DFT results

When CrP2Se6 in R3 is calculated with PET-OMat-S (machine-learned potential) (remark: doubtful: it includes the strain energy of another functional's geometry), the energy of formation is -0.18 eV per atom. When platinum selenide (PtSe) in R-3m is calculated with HSE06 (remark: doubtful: it includes the strain energy of another functional's geometry), the energy of formation is -0.36 eV per atom. We ran r2SCAN+D3(BJ) on copper tungsten chloride (Cu2WCl6) in R3 and found that its energy of formation is -0.76 eV per atom. We ran r2SCAN on Ga2TiO5 in Cmcm and found that its energy of formation is -2.54 eV per atom. We ran HSE06 on lutetium silver phosphide (LuAgP2) in P4/nmm and found that its energy of formation is -0.74 eV per atom. We ran TPSS on Zr3Ir2PdAl3 intermetallic in P-62m (remark: doubtful: it includes the strain energy of another functional's geometry) and found that its energy of formation is -0.87 eV per atom. We ran LDA on ordered MoS0.5Se1.25Te0.25 in P3m1 and found that its energy of formation is -0.73 eV per atom. We ran r2SCAN+rVV10 on Y4PdNi2Zn in R-3m and found that its energy of formation is -0.47 eV per atom. We ran SevenNet-l3i5 (machine-learned potential) on Cs2Ru4As3P in Amm2 and found that its energy of formation is -0.48 eV per atom. When W3Ni intermetallic in Pm-3n is calculated with PET-OMat-S (machine-learned potential), the energy of formation is 0.14 eV per atom. When ordered RuSi0.5Ge0.5 in P3m1 is calculated with optPBE-vdW, the energy of formation is -0.31 eV per atom. We ran r2SCAN on Mo3Re5 intermetallic in P4/mmm and found that its energy of formation is 0.12 eV per atom. When tungsten dioxide (WO2) in I41/amd is calculated with r2SCAN+rVV10 (remark: doubtful: it includes the strain energy of another functional's geometry), the energy of formation is -1.93 eV per atom. When WO2 (P21/c) is measured, the formation enthalpy is -570 kJ/mol, or -1.97 eV/atom (298 K). When Ge4RuP4 in P1 is calculated with r2SCAN, the energy of formation is -0.26 eV per atom. We ran r2SCAN on Rb3TaSeTe3 in R3m and found that its energy of formation is -1.07 eV per atom. We ran LAK on tungsten diarsenide (WAs2) in Pa-3 (remark: doubtful: it includes the strain energy of another functional's geometry) and found that its energy of formation is 0.71 eV per atom.